First-principles data

Ca3Ni2Ge7 (Cmmm) by DFT (r2SCAN) -> imaginary part of the interband dielectric function at 0.5 eV 86, imaginary part of the interband dielectric function at 0.75 eV 40, imaginary part of the interband dielectric function at 1 eV 32, imaginary part of the interband dielectric function at 1.25 eV 30, imaginary part of the interband dielectric function at 1.5 eV 25, imaginary part of the interband dielectric function at 2 eV 16
Ag3CrTi3S8 (R-3m) by DFT (r2SCAN) -> electron occupation of the 3p subshell per sulfur atom 4.7, normalized first moment of the occupied S 3p projected density of states about EF -4.02 eV
CaRhGe2 (Immm) by DFT (r2SCAN) -> Ca 3d partial density of states at the Fermi level per eV per Ca atom 0.36, Rh 4d partial density of states at the Fermi level per eV per Rh atom 0.49, Ge 4s partial density of states at the Fermi level per eV per Ge atom 0.041, Ge 4p partial density of states at the Fermi level per eV per Ge atom 0.48
Ti2Mo2Ni (I4/mmm) by DFT (r2SCAN) -> imaginary part of the interband dielectric function at 3 eV 22, imaginary part of the interband dielectric function at 5 eV 14
Y4Au3Zn (Pmm2) by DFT (r2SCAN) -> plasma energy ħω_p 2.81 eV, √⟨v_F²⟩ 2.89 ×10⁵ m/s, ρ0λ product 20.7 ×10⁻¹⁶ Ω m², minimum plasma energy ħω_p 2.26 eV, plasma frequency along the direction where it is highest 3.49 eV, ρλ product along the best axis 13.9 ×10⁻¹⁶ Ω m²
BaRh5As2 (Immm) by DFT (r2SCAN) -> theoretical band gap 0.00 eV
Cs3NaPu2Cl9 (P-3m1) by r2SCAN+U -> largest local spin moment inside an integration sphere 5.07 Bohr magnetons
Ba3Ga2As4 (C2/c) by r2SCAN+rVV10 shifted to the HSE06 gap -> long-wavelength refractive index 3.13, ε_inf 9.78, 589 nm refractive index 4.02, birefringence Δn at long wavelengths 0.192, birefringence at 589 nm 0.374, photon energy hν at the 1 per micron onset of direct absorption 1.78 eV